Relaxed structures from a DFT study of Si on As's site at the Al core of the 30° Shockley partial in AlAs (F-43m)

They can include metastable forms and reference structures, such as a clean host or a free molecule. Learned potentials proposed many of the starting structures, and made any amorphous part.

The defect in the dipole's cell (Al288As287Si, charge +2, net moment 1 μB), relaxed in r2SCAN:
576
Lattice="21.4726 -19.6914 0.9582 20.3661 19.6914 -0.876 0 0 16.0645" pbc="T T T"
As 12.511 9.412 -0.375
Al 14.847 10.226 -0.261
Al 28.767 10.237 -0.308
As 17.216 6.142 -0.203
As 24.183 6.135 -0.16
Al 19.538 6.955 -0.167
Al 26.487 6.962 -0.214
As 19.51 9.412 -0.191
As 26.461 9.412 -0.229
Al 21.829 10.227 -0.182
As 14.87 12.694 -0.249
As 21.83 12.685 -0.158
Al 17.203 13.513 -0.174
Al 24.144 13.501 -0.183
As 21.943 2.856 -0.075
Al 17.285 3.688 -0.13
Al 24.245 3.682 -0.094
As 17.261 15.979 -0.102
As 24.166 15.958 -0.114
Al 19.6 16.808 -0.068
Al 15.24 0.417 0.043
As 12.995 -0.46 0.125
As 19.768 -0.414 0.061
As 26.748 -0.421 0.077
Al 22.076 0.403 0.057
Al 19.903 -2.868 0.173
Al 26.909 -2.88 0.248
Al 13.015 -2.922 0.278
As 29.337 -6.963 0.389
As 31.686 -3.615 0.382
Al 10.742 -6.304 0.46
Al 31.666 -6.114 0.477
As 10.778 -3.894 0.465
As 8.401 -7.015 0.591
Al 6.099 -2.901 0.702
Al 34.055 -2.889 0.748
As 6.146 -0.429 0.84
Al 3.906 0.443 0.94
As 41.248 -0.418 1.035
As 34.321 -0.415 1.051
Al 38.947 0.42 1.07
As 4.235 2.885 1.192
Al 6.597 3.683 1.264
Al 34.604 3.796 1.422
As 6.652 6.143 1.369
Al 32.263 0.663 1.542
As 34.593 6.227 1.492
Al 8.999 6.926 1.554
Al 11.344 10.249 1.611
As 9.594 -0.614 1.749
As 11.441 2.817 1.662
As 32.28 3.043 1.659
As 13.706 6.136 1.71
Al 29.95 7.015 1.679
As 29.941 9.454 1.686
Al 13.763 3.677 1.786
As 27.658 6.161 1.792
Al 16.036 6.953 1.791
Al 23.018 6.953 1.845
As 16.019 9.415 1.76
As 22.989 9.408 1.824
Al 18.346 10.23 1.813
Al 25.301 10.224 1.787
As 18.36 12.693 1.836
As 25.296 12.678 1.809
As 18.459 2.862 1.901
As 25.411 2.859 1.924
Al 20.773 3.68 1.92
Al 27.69 3.713 1.852
As 20.705 6.135 1.851
Al 20.684 13.51 1.858
As 20.734 15.972 1.933
Al 23.056 16.804 1.919
Al 21.081 -15.982 2.146
As 16.311 -0.413 2.106
As 23.268 -0.422 2.073
As 30.197 -0.408 2.089
Al 11.785 0.403 2.052
Al 18.614 0.411 2.067
Al 25.566 0.408 2.063
As 18.759 -16.812 2.174
As 21.144 -13.522 2.232
Al 23.47 -12.706 2.246
As 21.084 -3.689 2.189
Al 16.44 -2.869 2.211
Al 23.399 -2.877 2.2
Al 16.545 -12.671 2.287
As 16.535 -10.222 2.321
As 23.493 -10.244 2.279
Al 18.851 -9.412 2.278
Al 25.821 -9.434 2.326
As 18.825 -6.957 2.266
As 25.816 -6.968 2.303
Al 14.182 -6.16 2.345
Al 21.142 -6.146 2.252
As 14.141 -3.703 2.305
As 28.115 -3.685 2.293
Al 30.449 -2.879 2.344
Al 28.145 -6.158 2.375
Al 9.562 -3.014 2.39
As 30.493 -10.286 2.471
Al 11.894 -9.441 2.459
As 11.88 -6.998 2.491
As 32.835 -6.957 2.518
Al 7.238 -6.206 2.609
Al 35.178 -6.172 2.706
As 7.252 -3.756 2.66
Al 7.497 0.414 2.727
As 35.225 -3.696 2.774
Al 37.583 -2.889 2.871
As 2.83 -0.423 2.954
Al 0.54 0.422 2.999
As 37.762 -0.421 3.064
Al 35.499 0.473 3.093
As 7.819 2.822 3.258
As 35.676 2.911 3.413
Al 33.443 7.009 3.528
Al 10.188 3.587 3.604
As 10.181 6.071 3.591
As 12.511 9.411 3.642
Al 31.091 3.797 3.695
As 31.121 6.224 3.673
Al 12.51 6.933 3.696
Al 28.776 10.249 3.706
As 14.944 2.856 3.834
As 17.211 6.133 3.814
Al 19.534 6.952 3.85
Al 26.491 6.97 3.805
As 19.511 9.411 3.824
As 26.468 9.421 3.787
Al 14.844 10.229 3.755
Al 21.831 10.23 3.833
As 14.864 12.7 3.769
Al 17.2 13.509 3.844
Al 24.159 13.512 3.831
As 21.948 2.859 3.94
As 28.848 2.893 3.871
Al 17.275 3.675 3.889
Al 24.248 3.686 3.924
As 24.188 6.139 3.855
As 21.842 12.69 3.857
As 17.252 15.974 3.921
As 24.213 15.975 3.898
Al 19.588 16.803 3.95
As 22.22 -16.81 4.148
As 19.804 -0.418 4.07
As 26.735 -0.427 4.098
Al 15.085 0.409 4.08
Al 22.101 0.406 4.066
Al 29.002 0.457 4.072
Al 17.634 -15.968 4.2
Al 24.554 -15.984 4.165
Al 19.995 -12.694 4.249
As 17.61 -3.693 4.215
As 24.584 -3.695 4.229
Al 19.916 -2.872 4.188
As 12.748 -0.428 4.188
As 17.674 -13.512 4.284
As 24.625 -13.525 4.257
Al 26.96 -12.715 4.326
As 20.004 -10.236 4.283
As 26.992 -10.249 4.347
Al 15.378 -9.421 4.343
Al 22.327 -9.423 4.283
As 15.354 -6.971 4.337
As 22.31 -6.963 4.268
Al 24.634 -6.157 4.298
Al 17.664 -6.148 4.276
Al 12.957 -2.881 4.298
Al 26.906 -2.886 4.273
As 13.068 -10.248 4.434
As 29.336 -6.963 4.409
As 31.686 -3.625 4.417
Al 29.327 -9.443 4.456
Al 10.687 -6.143 4.483
Al 31.667 -6.125 4.502
As 10.643 -3.655 4.495
As 8.394 -6.993 4.606
Al 6.171 -2.899 4.712
Al 34.052 -2.895 4.784
As 6.431 -0.434 4.805
Al 4.09 0.412 4.924
As 34.305 -0.416 5.076
As 41.195 -0.422 5.057
Al 38.907 0.425 5.106
As 4.266 2.868 5.198
Al 6.615 3.672 5.263
As 6.662 6.136 5.373
Al 34.603 3.789 5.466
As 34.592 6.222 5.523
Al 9.003 6.925 5.563
Al 11.345 10.249 5.628
Al 32.267 0.661 5.683
As 11.397 2.787 5.703
As 32.278 3.042 5.699
As 13.694 6.117 5.73
Al 29.951 7.006 5.701
As 29.941 9.448 5.696
Al 13.74 3.652 5.812
As 27.656 6.159 5.809
Al 16.028 6.942 5.805
As 16.017 9.405 5.771
As 22.987 9.406 5.839
Al 18.344 10.225 5.827
Al 25.298 10.221 5.804
As 18.362 12.688 5.848
As 25.29 12.673 5.83
As 18.463 2.862 5.914
As 25.408 2.858 5.941
Al 20.775 3.68 5.934
Al 27.688 3.711 5.883
As 20.706 6.135 5.865
Al 23.018 6.952 5.86
Al 20.686 13.509 5.87
As 20.74 15.97 5.939
Al 23.061 16.809 5.92
Al 18.625 0.41 6.049
As 16.328 -0.42 6.058
As 23.258 -0.423 6.095
As 30.188 -0.42 6.119
Al 25.554 0.406 6.09
As 18.748 -16.81 6.196
Al 21.073 -15.979 6.164
As 21.139 -13.521 6.25
As 21.081 -3.69 6.21
Al 16.439 -2.875 6.21
Al 23.395 -2.879 6.219
Al 16.544 -12.672 6.311
Al 23.464 -12.7 6.263
As 16.533 -10.223 6.345
As 23.49 -10.24 6.295
Al 18.85 -9.413 6.298
Al 25.819 -9.434 6.345
As 18.822 -6.958 6.287
As 25.814 -6.969 6.321
Al 14.185 -6.166 6.345
Al 21.14 -6.148 6.272
As 14.141 -3.712 6.282
As 28.111 -3.688 6.315
Al 11.658 0.389 6.27
Al 11.893 -9.447 6.441
As 11.881 -7.004 6.436
Al 28.143 -6.161 6.397
Al 30.446 -2.888 6.384
As 30.495 -10.286 6.485
As 32.834 -6.958 6.54
Al 7.232 -6.215 6.636
Al 9.535 -3.01 6.628
Al 35.175 -6.165 6.729
As 7.229 -3.771 6.714
As 35.218 -3.688 6.808
Al 37.577 -2.886 6.896
As 2.863 -0.416 6.897
Al 7.365 0.438 6.949
Al 0.567 0.422 6.965
As 37.734 -0.418 7.098
As 9.54 -0.605 7.25
Al 35.457 0.467 7.18
As 7.78 2.856 7.295
As 35.67 2.908 7.452
Al 10.165 3.604 7.633
As 10.172 6.082 7.609
Al 33.431 7.029 7.553
As 31.118 6.22 7.695
Al 12.506 6.934 7.712
As 12.511 9.409 7.657
Al 28.766 10.236 7.717
As 14.967 2.858 7.847
Al 31.101 3.784 7.754
As 17.216 6.141 7.829
Al 26.486 6.961 7.824
As 19.51 9.412 7.841
As 26.461 9.411 7.803
Al 14.847 10.222 7.766
As 14.872 12.689 7.777
Al 24.144 13.501 7.848
As 28.849 2.888 7.89
Al 17.285 3.687 7.901
Al 24.244 3.681 7.944
As 24.182 6.134 7.871
Al 19.538 6.954 7.865
Al 21.829 10.227 7.85
As 21.83 12.685 7.874
Al 17.205 13.509 7.856
As 17.265 15.973 7.932
As 24.166 15.959 7.917
As 21.942 2.856 7.957
Al 19.603 16.806 7.962
As 19.767 -0.415 8.09
As 26.731 -0.424 8.111
Al 15.24 0.416 8.075
Al 22.074 0.402 8.083
Al 29.006 0.451 8.105
As 22.23 -16.811 8.154
Al 17.626 -15.972 8.227
Al 24.564 -15.986 8.168
As 17.592 -3.686 8.232
As 24.58 -3.696 8.244
Al 19.902 -2.87 8.204
As 12.995 -0.46 8.157
As 17.674 -13.515 8.304
As 24.629 -13.527 8.264
Al 19.993 -12.696 8.268
Al 26.965 -12.726 8.335
As 20.005 -10.238 8.3
Al 22.326 -9.425 8.302
As 22.309 -6.966 8.285
Al 24.631 -6.158 8.315
Al 17.653 -6.143 8.293
Al 13.015 -2.922 8.309
Al 26.899 -2.882 8.292
As 26.993 -10.257 8.361
Al 15.368 -9.412 8.362
As 15.339 -6.959 8.356
As 29.335 -6.967 8.427
As 31.688 -3.624 8.444
As 13.049 -10.216 8.451
Al 29.327 -9.447 8.472
Al 10.742 -6.304 8.491
Al 31.665 -6.119 8.523
As 10.777 -3.895 8.496
As 8.401 -7.016 8.619
Al 6.099 -2.901 8.733
Al 34.053 -2.85 8.824
As 6.146 -0.429 8.87
Al 3.907 0.443 8.97
As 34.224 -0.382 9.127
As 41.265 -0.42 9.052
Al 38.97 0.419 9.101
As 4.235 2.884 9.223
Al 6.596 3.681 9.296
As 6.652 6.141 9.401
Al 34.573 3.786 9.502
As 34.591 6.223 9.533
Al 8.998 6.923 9.586
Al 11.343 10.245 9.644
As 11.44 2.816 9.695
As 32.27 3.012 9.734
As 13.706 6.135 9.743
Al 29.943 7.027 9.709
As 29.937 9.464 9.711
As 9.594 -0.614 9.781
Al 13.763 3.676 9.819
As 27.657 6.156 9.824
Al 16.036 6.953 9.822
As 16.019 9.414 9.789
Al 18.346 10.23 9.845
Al 25.301 10.225 9.819
As 25.295 12.678 9.841
As 18.459 2.862 9.933
Al 27.698 3.705 9.908
As 20.705 6.135 9.883
Al 23.018 6.953 9.878
As 22.989 9.408 9.856
As 18.359 12.692 9.868
Al 20.683 13.511 9.89
As 25.412 2.859 9.958
Al 20.773 3.68 9.953
As 20.733 15.972 9.965
Al 23.055 16.804 9.951
As 16.312 -0.413 10.138
As 23.253 -0.424 10.102
As 30.156 -0.427 10.118
Al 11.785 0.403 10.084
Al 18.615 0.411 10.098
Al 25.547 0.406 10.097
As 18.764 -16.813 10.207
Al 21.083 -15.982 10.176
As 21.079 -3.691 10.22
Al 16.44 -2.868 10.243
Al 23.393 -2.879 10.233
As 21.145 -13.523 10.265
Al 16.54 -12.672 10.327
Al 23.47 -12.708 10.278
As 23.49 -10.247 10.311
Al 18.85 -9.413 10.311
As 18.823 -6.958 10.298
As 25.808 -6.975 10.336
Al 21.139 -6.147 10.285
As 14.141 -3.702 10.337
As 28.095 -3.698 10.328
Al 32.328 0.646 10.321
As 16.534 -10.222 10.355
Al 25.817 -9.439 10.359
Al 14.182 -6.158 10.378
Al 28.135 -6.165 10.411
Al 9.561 -3.014 10.422
Al 30.42 -2.874 10.394
As 30.492 -10.29 10.504
Al 11.893 -9.437 10.492
As 11.88 -6.994 10.523
As 32.835 -6.966 10.554
Al 7.237 -6.206 10.639
Al 35.18 -6.177 10.732
As 7.251 -3.756 10.691
As 35.231 -3.722 10.806
Al 7.494 0.413 10.76
Al 37.58 -2.888 10.903
As 2.834 -0.423 10.984
Al 0.544 0.421 11.028
As 37.826 -0.431 11.078
Al 35.544 0.406 11.149
As 7.817 2.821 11.291
As 35.698 2.884 11.442
Al 10.188 3.586 11.636
As 10.18 6.069 11.623
Al 33.436 7.019 11.563
Al 31.115 3.849 11.736
As 31.106 6.271 11.705
Al 12.509 6.931 11.729
As 12.511 9.408 11.675
Al 28.774 10.254 11.736
As 17.21 6.134 11.846
Al 26.492 6.97 11.836
As 26.468 9.422 11.819
Al 14.845 10.226 11.787
As 14.866 12.692 11.798
As 14.945 2.856 11.867
As 28.874 2.877 11.902
Al 17.275 3.676 11.922
As 24.189 6.139 11.887
Al 19.534 6.952 11.882
As 19.511 9.412 11.857
Al 21.831 10.23 11.866
As 21.841 12.691 11.89
Al 17.197 13.51 11.877
Al 24.158 13.512 11.864
As 24.211 15.976 11.932
As 21.948 2.859 11.973
Al 24.248 3.684 11.957
As 17.252 15.972 11.953
Al 19.585 16.803 11.983
As 19.802 -0.417 12.104
As 26.697 -0.428 12.13
Al 15.087 0.409 12.112
Al 22.098 0.406 12.101
Al 28.977 0.415 12.103
As 22.222 -16.811 12.178
Al 17.628 -15.966 12.232
Al 24.554 -15.986 12.196
As 17.61 -3.692 12.248
Al 19.915 -2.872 12.221
As 12.749 -0.427 12.22
As 17.68 -13.509 12.317
As 24.625 -13.527 12.289
Al 19.997 -12.693 12.282
As 20.005 -10.235 12.316
Al 22.326 -9.424 12.316
As 22.306 -6.965 12.301
Al 24.629 -6.159 12.33
Al 17.665 -6.146 12.308
As 24.574 -3.699 12.261
Al 12.957 -2.88 12.33
Al 26.892 -2.882 12.305
Al 26.958 -12.718 12.358
As 26.989 -10.253 12.379
Al 15.379 -9.416 12.376
As 15.355 -6.966 12.369
As 29.331 -6.972 12.439
As 31.683 -3.64 12.435
As 13.07 -10.238 12.466
Al 29.323 -9.448 12.488
Al 10.687 -6.141 12.515
Al 31.657 -6.121 12.529
As 10.644 -3.653 12.527
As 8.393 -6.989 12.637
Al 6.17 -2.9 12.745
Al 34.047 -2.841 12.788
As 6.428 -0.435 12.839
Al 4.085 0.411 12.96
Si 34.354 -0.443 13.074
As 41.214 -0.424 13.091
Al 38.926 0.416 13.135
Al 32.253 0.68 13.18
As 4.264 2.868 13.232
Al 6.613 3.671 13.296
As 6.661 6.135 13.406
Al 34.592 3.779 13.473
As 34.597 6.22 13.545
Al 9.002 6.925 13.596
As 11.397 2.787 13.736
As 32.278 3.045 13.71
Al 29.943 7.03 13.729
As 29.937 9.467 13.732
Al 11.344 10.251 13.659
Al 13.74 3.652 13.845
As 13.694 6.117 13.763
As 27.656 6.159 13.839
Al 16.028 6.943 13.839
As 16.015 9.407 13.806
Al 25.299 10.222 13.835
As 18.463 2.863 13.947
Al 27.698 3.707 13.891
As 20.706 6.136 13.898
Al 23.019 6.952 13.892
As 22.988 9.407 13.872
Al 18.343 10.227 13.861
As 18.359 12.689 13.883
As 25.29 12.673 13.862
Al 20.684 13.51 13.904
As 25.412 2.86 13.974
Al 20.775 3.681 13.967
As 20.737 15.972 13.974
Al 23.058 16.809 13.954
As 16.329 -0.419 14.092
As 23.252 -0.423 14.134
As 30.239 -0.374 14.115
Al 18.626 0.411 14.084
Al 25.547 0.407 14.122
As 18.755 -16.813 14.223
Al 21.073 -15.98 14.196
As 21.08 -3.69 14.244
Al 16.44 -2.873 14.243
As 21.143 -13.521 14.281
Al 16.543 -12.67 14.338
Al 23.466 -12.699 14.296
As 23.491 -10.239 14.327
Al 18.852 -9.411 14.33
As 18.823 -6.956 14.32
Al 21.14 -6.147 14.304
As 14.142 -3.709 14.315
As 28.117 -3.68 14.338
Al 23.394 -2.878 14.252
Al 11.658 0.389 14.303
As 16.536 -10.22 14.376
Al 25.82 -9.431 14.377
As 25.816 -6.966 14.352
Al 14.186 -6.163 14.377
Al 28.144 -6.152 14.422
Al 30.444 -2.835 14.37
As 30.494 -10.288 14.517
Al 11.893 -9.441 14.473
As 11.882 -6.999 14.469
As 32.835 -6.959 14.566
Al 7.232 -6.216 14.671
As 7.229 -3.771 14.747
Al 9.535 -3.01 14.66
Al 35.179 -6.168 14.757
As 35.225 -3.704 14.812
Al 37.571 -2.876 14.921
As 2.859 -0.416 14.936
Al 0.561 0.421 15.007
Al 7.364 0.437 14.982
As 37.751 -0.411 15.127
Al 35.456 0.475 15.079
As 9.539 -0.605 15.282
As 7.779 2.856 15.328
As 35.683 2.909 15.461
As 10.172 6.083 15.642
Al 33.437 7.032 15.567
Al 10.165 3.604 15.666
Al 31.102 3.81 15.713
As 31.118 6.241 15.719
Al 12.506 6.935 15.744
As 14.967 2.858 15.88
As 28.857 2.9 15.914
Al 29.021 0.459 16.072
As 22.228 -16.811 16.188
Al 17.63 -15.969 16.248
Al 24.562 -15.986 16.202
As 17.679 -13.511 16.331
As 24.629 -13.526 16.297
Al 19.996 -12.693 16.298
As 20.008 -10.235 16.332
Al 22.329 -9.422 16.334
As 22.313 -6.963 16.318
Al 24.636 -6.154 16.345
Al 17.654 -6.141 16.326
As 17.593 -3.685 16.266
As 24.587 -3.692 16.276
Al 26.965 -12.724 16.368
As 26.994 -10.255 16.393
Al 15.37 -9.41 16.391
As 15.34 -6.957 16.388
As 13.051 -10.214 16.482
Al 29.328 -9.444 16.502
